Computed values

sapphire (Al$_2$O$_3$), H$_{i}$–C$_{O}$ pair, charge +3, C1 symmetry, local vibrational mode: the 3rd highest of 4, a bend or wag of H across its bond to C / RPBE at r2SCAN's lattice / harmonic wavenumber 1233 cm-1
amorphous HfO2 on amorphous SiO2 (model 2), O atom (bonded to 1 Si at 1.61 Å and 1 Hf at 1.95 Å with an angle of 145°; 0.7 Å into the amorphous HfO2 from the interface) in a stack / HSE06 ΔSCF (remark: atoms' shifts narrowly missed their lab check; one small model of the interface) / core-level O 1s binding-energy shift (relative to the mean line inside the amorphous HfO2) -0.22 eV
CH$_2$CHI on Cu(111) / r2SCAN+rVV10//rev-vdW-DF2 (remark: the same calculation in rev-vdW-DF2 missed its lab check) / adsorption energy (negative if bound) -0.79 eV / formation energy (against CH4(g), HI(g) and H2(g)) 2.41 eV
O interstitial in amorphous In-Zn-O (In:Zn = 1:1), peroxide site, bond lengths at q = 0: O–In 2.16 and 2.16 Å on one end, O–Zn 2.01 Å and O–In 2.23 Å on the other, E$_F$ = E$_C$, μ_O = ½E(O$_2$) / DD-PBE0 (remark: a learned potential made the glass; not checked against measurements, and a related check on crystals missed; one site in one model) / formation energy (charge 0) 0.66 eV / formation energy (charge -2) -0.93 eV
gas-phase reaction HfI4 + cyclo[OSiH2OSiH2] → Hf(OSiH2OSiH2I)I3, second reactant: a molecular model of a siloxane ring of two Si; surface modeled: silica / transition-state theory with Eckart tunneling on ωB97M-V//ωB97X-D3(BJ) (remark: not checked against measurements; overstated, as the saddle lies below the reactants) / log10 of the reaction probability per collision (100 °C, high-pressure limit) 0.0 / log10 of the reaction probability per collision (200 °C, high-pressure limit) -0.3 / log10 of the reaction probability per collision (300 °C, high-pressure limit) -0.9 / log10 of the reaction probability per collision (400 °C, high-pressure limit) -1.4
free pair of neutral sodium and gallium atoms, CM-frame energies, classical scattering off the repulsive wall of the lowest electronic state found / scalar-relativistic MP2 (remark: not checked against measurements) / momentum-transfer cross section (at 100 eV) 2.82 Å² / momentum-transfer cross section (at 300 eV) 1.68 Å² / momentum-transfer cross section (at 1000 eV) 0.797 Å² / momentum-transfer cross section (at 3000 eV) 0.363 Å²
free pair of neutral nitrogen and bismuth atoms, lowest-energy state found, separate α and β spatial orbitals / scalar-relativistic r2SCAN / net number of unpaired spins (1.8 Å apart) 0.00
tetragonal (P42/nmc) HfO2 with Sc on 12.5% of the cation sites and F on 6.25% of the anion sites, stress-free, one quasi-random Hf28Sc4O60F4 cell / r2SCAN+rVV10 (remark: not checked against measurements; the tetragonal cell is distorted, and is tetragonal only on average) / calculated band gap (counting any defect levels) 4.93 eV
a-HfO$_2$ slab with 6.7 surface OH per nm², reaction Hf(NMe2)4 → HfC8H24N4(H)* (in which the surface's O-H bond parts, with what it took from the surface in brackets; Hf(NMe2)4 = tetrakis(dimethylamido)hafnium) at a full inhibitor layer of ethanethiol (bound by EtSH + OH* → C2H5S* + H2O; 3.3 per nm²), cell footprint 1.19 nm² / ωB97M-V//r2SCAN+rVV10 (remark: not checked against measurements; one patch of a glass that a learned potential made) / reaction energy (from the separated reactants to the adsorbed products) -1.63 eV
Al$_5$Mo (space group R-3c), v$_{Al}$ defect, multiplicity-12 lattice site with local symmetry 3. / r2SCAN + dilute-defect thermodynamics with r2SCAN vibrations (remark: this method missed its lab check on diffusion in compounds) / log10 of the equilibrium concentration per lattice site at 400 °C (stoichiometric crystal) -8.3 / log10 of the equilibrium concentration per lattice site at 400 °C (0.2 at.% excess Al) -9.0 / log10 of the equilibrium concentration per lattice site at 400 °C (0.2 at.% excess Mo) -6.0
gaseous GeHF3, name: trifluorogermane / binary-encounter-Bethe (BEB) theory on Hartree-Fock orbitals with an ωB97M-V threshold (remark: not checked against measurements) / electron energy at the peak of the ionization cross section 112 eV
free-standing (100) slab of monoclinic (P21/c) Hf$_{0.5}$Zr$_{0.5}$O$_2$ with 6 cation layers, clean slab, biaxial strain ε = -3%, Hf planes alternating with Zr planes / r2SCAN on r2SCAN+rVV10 geometries (remark: not checked against measurements) / surface energy (mean of both faces, relative to the equally strained crystal) 1.93 J/m2 / energy relative to the bulk monoclinic (P21/c) phase without strain 608.0 meV per cation / energy of the equally strained crystal that it was cut from relative to the bulk monoclinic (P21/c) phase without strain 89.8 meV per cation / magnitude of the difference between its faces' vacuum levels 0.00 eV
TiN(111) + 1 ML O (next-layer N sites) + 1/3 ML H (on O), reaction SiMe2(NMe2)2 → SiC6H18N2(H)* (in which the surface's O-H bond parts, with what it took from the surface in brackets; SiMe2(NMe2)2 = bis(dimethylamino)dimethylsilane), cell footprint 0.93 nm², gas pressure set to 10 Pa / transition-state theory on r2SCAN+rVV10 (remark: this method missed its lab check on sticking probabilities; no saddle was found) / log10 of the forward rate per site in s⁻¹, ignoring the reverse reaction (250 °C) 4.3
Br in place of one Ru atom 4.2 Å below the Ru/Si-terminated CsCl-type RuSi(110) surface / RPBE on rescaled rev-vdW-DF2 geometries (remark: the same calculation in rev-vdW-DF2 missed its lab check on pure metals) / substitution energy (Br taken from gaseous HBr minus ½ H2, Ru returned to solid Ru) 7.23 eV
otherwise H-terminated Si(001)-2×1, band of the symmetric B-Cl stretch of Cl bonded to B (mixed with the motion of the slab's own bonds; Si-B stretch of B bonded to two Cl and Si; one mode per cell) at the reacting site after the step BCl3(g) → BCl2* + Cl* (at the two atoms of one dimer (bare Si and bare Si)), cell covering 2.4 square nanometres / r2SCAN+rVV10 (remark: not checked against measurements; this method's intensities are noisy on Si and Ge, and weak ones by twofold or more; the product may have lower forms) / infrared intensity (per cell, field normal to the surface) 1.4 km/mol
vacuum-separated ZrO$_2$ (001) slab containing 6 cation planes and constructed from the nonpolar orthorhombic structure (space group Pbcn), indexing cell 5.0 Å × 5.6 Å × 5.2 Å, H$_2$O uptake of 2 per 28 Å² per side / r2SCAN on r2SCAN+rVV10 geometries (remark: not checked against measurements) / energy of the crystal that it was cut from relative to the bulk monoclinic (P21/c) phase 125.9 meV per cation
free pair of neutral nitrogen and aluminum atoms, μ < 0 if Al is δ−, lowest-energy electronic solution found / scalar-relativistic r2SCAN / dipole moment (0.07 Å apart) 4.00 D / dipole moment (0.1 Å apart) 4.76 D / dipole moment (0.125 Å apart) 3.20 D / dipole moment (0.15 Å apart) -0.69 D / dipole moment (0.2 Å apart) -1.50 D / dipole moment (0.25 Å apart) -1.27 D
an isolated pair of neutral S and Ir atoms, lowest electronic state found, head-on collision, by centre-of-mass energy / scalar-relativistic LDA (remark: not checked against measurements) / distance of closest approach (at 300 eV) 0.820 Å / distance of closest approach (at 1000 eV) 0.588 Å / distance of closest approach (at 3000 eV) 0.4153 Å
wurtzite Al0.75Sc0.25N with La on 8.33% of the cation sites, (0001) film at -2% biaxial strain, one quasi-random Al32Sc12La4N48 cell / r2SCAN+rVV10 / effective coordination number of Al 4.0 / mean bond length of Al 1.898 Å / effective coordination number of La 4.0 / mean bond length of La 2.305 Å / effective coordination number of Sc 3.9 / mean bond length of Sc 2.075 Å
reduced-density amorphous InGaZnO$_4$ (ρ = 4.75 g cm⁻³), O atom (bonded to 1 Ga and 2 Zn at 1.85 to 2.01 Å), pristine structure from quench run 8 / LAK on r2SCAN geometries (remark: such values missed their lab check; a learned potential made the glass) / quadrupole coupling C_Q of ¹⁷O 4.83 MHz
Mo(110) slab with a p(2×1) array of O adatoms in threefold-coordinated hollows (½ monolayer), surface Mo atom (bonded to 2 O and 10 Mo, and to C of the adsorbate; 1.1 Å below the adsorbate-free surface's top heavy atom; one of 2 alike) beside intact adsorbed tricarbonyl(2,3-dimethylbutadiene)ruthenium, adsorbate coverage of 0.89 per nm² / r2SCAN ΔSCF on r2SCAN+rVV10 geometries (remark: its lab check passed, but had no case like this; at best metastable, as a reacted form is lower) / core-level Mo 3d5/2 binding energy (from the Fermi level, calibrated to one measured line) 228.16 eV / core-level Mo 3d5/2 binding-energy shift (relative to the substrate's own line) 0.26 eV / initial-state part of the Mo 3d5/2 shift (relative to the substrate's own line) 0.29 eV / final-state (screening) part of the Mo 3d5/2 shift (relative to the substrate's own line) -0.03 eV
CH$_2$F$_2$ on the bare (001) surface of TiSi$_2$ in the C54 structure, coverage 0.64 × 10¹⁴ cm⁻², molecular state / r2SCAN+rVV10 (remark: not checked against measurements; the thin slab distorts; the surface is metastable, as it has a lower form) / adsorption energy (negative if bound) -0.62 eV
monoclinic P21/c HfO$_2$ with 3.12% cation-site Sr doping and 1.56% of O sites vacant for charge compensation, cell and ions relaxed to zero stress, single Hf$_{31}$SrO$_{63}$ SQS cell / r2SCAN+rVV10 (remark: not checked against measurements) / calculated band gap (counting any defect levels) 4.30 eV
single Sr atom on freestanding pristine monolayer 1T-ZrS$_2$ / RPBE on r2SCAN+rVV10 geometries (remark: the same calculation in r2SCAN+rVV10 missed its lab check) / binding energy (at its deepest site, against the free atom, positive if bound) 3.36 eV